We ran r2SCAN on LaSbTeY (space group R3m) and found that its room-temperature resistivity is 22.5 μΩ-cm.

We ran r2SCAN on SeTa2 (space group P4/nmm) (remark: doubtful) and found that its room-temperature resistivity is 171.8 μΩ-cm.

We ran PBEsol on CuPdRhTi (space group Pmmm) and found that its room-temperature resistivity is 14.1 μΩ-cm.

When Ti2VAu (space group P4/mmm) is calculated with r2SCAN, the room-temperature resistivity is 28.6 μΩ-cm.

We ran PBEsol on IrPt2Zn (space group Cmmm) (at the lattice parameters of Pt2NiZn) and found that its room-temperature resistivity is 8.0 μΩ-cm.

We ran r2SCAN on TiTaMo2 (space group F-43m) and found that its room-temperature resistivity is 13.4 μΩ-cm.

We ran PBEsol on AgAl2Zr2 (space group P4/mbm) and found that its room-temperature resistivity is 49.2 μΩ-cm.

We ran PBEsol on RuPt2AuAl2 (space group P-4m2) (on the lattice of RuPt2CuAl2) and found that its room-temperature resistivity is 35.5 μΩ-cm.

We ran PBEsol on RuAu3 (space group Pm-3m) and found that its room-temperature resistivity is 32.5 μΩ-cm.

We ran PBEsol on Cu2Y2Zn (space group Immm) and found that its room-temperature resistivity is 52.7 μΩ-cm.

We ran r2SCAN on AlAsN2Zr4 (space group P-6m2) and found that its room-temperature resistivity is 50.1 μΩ-cm.

We ran PBEsol on CuMoPt2 (space group P4/mmm) (remark: doubtful) and found that its room-temperature resistivity is 10.0 μΩ-cm.

When A15 PdTi3 is calculated with PBEsol, the room-temperature resistivity is 68.3 μΩ-cm.

When IrRu3 (space group Pmmm) is calculated with PBEsol, the room-temperature resistivity is 7.5 μΩ-cm.

When SrPtAs (space group P63/mmc) is calculated with PBEsol (remark: doubtful), the room-temperature resistivity is 52.8 μΩ-cm.

We ran PBEsol on RbSr2Ca3 (space group P4/mmm) and found that its room-temperature resistivity is 22.0 μΩ-cm.

We ran r2SCAN on AlCaNi3Zn (space group P2/m) and found that its room-temperature resistivity is 15.0 μΩ-cm.

We ran PBEsol on fcc Ir (ε_biax = -0.8% in the (111) plane) and found that its room-temperature resistivity is 4.1 μΩ-cm. In the lab, unstrained Ir (Fm-3m) shows a resistivity of 4.9 μΩ cm (293 K).

We ran r2SCAN on AuBaCd2Zn (space group I4mm) and found that its room-temperature resistivity is 29.5 μΩ-cm.

When PdWP2 (space group P63/mmc) is calculated with PBEsol, the room-temperature resistivity is 50.5 μΩ-cm.

When CMoNTi (space group P31m) is calculated with r2SCAN, the room-temperature resistivity is 104.2 μΩ-cm.

When HfRh2Cu (space group P4/mmm) is calculated with r2SCAN, the room-temperature resistivity is 21.6 μΩ-cm.

We ran r2SCAN on MoTaW2Zr2 (space group Amm2) and found that its room-temperature resistivity is 33.2 μΩ-cm.

When Al2NiPt3Y2 (space group P3m1) is calculated with PBEsol, the room-temperature resistivity is 20.4 μΩ-cm.

We ran r2SCAN on Mo2Si6Ta (space group C222) and found that its room-temperature resistivity is 49.4 μΩ-cm.

We ran r2SCAN on C2GaSTi4 (space group P-6m2) and found that its room-temperature resistivity is 19.6 μΩ-cm.

When ScZr (space group Pmma) (1/1 SL) is calculated with PBEsol, the room-temperature resistivity is 73.3 μΩ-cm.

We ran r2SCAN on CdHfSc4 (space group P4/mmm) and found that its room-temperature resistivity is 89.8 μΩ-cm.

We ran r2SCAN on PtTeY2 (space group R3m) (remark: doubtful) and found that its room-temperature resistivity is 76.0 μΩ-cm.

When InRh3Zn2 (space group P4/mmm) is calculated with r2SCAN, the room-temperature resistivity is 4.3 μΩ-cm.

We ran r2SCAN on MoW2 (space group Fmmm) and found that its room-temperature resistivity is 5.6 μΩ-cm.

When Ti2C (space group P42/mnm) (on the lattice of Zr2C) is calculated with PBEsol, the room-temperature resistivity is 63.0 μΩ-cm.